DFT results

When a (010)-oriented slab of IrGa2O6 (approximately 10 Å thick, indexed in the ordered unit cell, with S on the outermost O sites) is calculated with HSE, the largest spin moment on one atom is 0.554 μB.